Calculated properties

Te1 Zn1 (space group F-43m), +1.5% uniaxial strain along [111] by PET-OMat-S (machine-learned potential) -> E_strain 1.362 meV/atom, tension-positive uniaxial stress 0.971 GPa